Computed values

A Nb substitutional on Hf neighboring an O vacancy defect in monoclinic HfO₂ [P2₁/c] (charge state +1, at the O site coordinated by 4 Hf at 2.14–2.25 Å) was studied in r2SCAN (remark: such values missed their lab check), where its ΔEB(O 1s) w.r.t. perfect bulk (initial-state approx., 1 atom, 2.0 Å from defect center) equals 0.52 eV, its ΔEB(O 1s) w.r.t. perfect bulk (initial-state approx., 1 atom, 2.1 Å from defect center) equals 0.63 eV, its ΔEB(O 1s) w.r.t. perfect bulk (initial-state approx., 1 atom, 2.2 Å from defect center) equals 0.29 eV, its ΔEB(O 1s) w.r.t. perfect bulk (initial-state approx., 1 atom, 2.4 Å from defect center) equals 0.86 eV, its ΔEB(O 1s) w.r.t. perfect bulk (initial-state approx., 1 atom, 2.7 Å from defect center) equals 0.44 eV and its ΔEB(O 1s) w.r.t. perfect bulk (initial-state approx., 1 atom, 3.0 Å from defect center) equals 0.39 eV.